Simulation summary

Within DFT (r2SCAN), an extra Br atom in amorphous MoN (mean over cells, at the most stable site) (remark: a most stable site has a host atom moved to another place, and a lower one may have been missed; a learned potential made the glass) is found to have a distance from Br to the nearest host atom of 2.54 Å and a coordination number of Br of 6.3.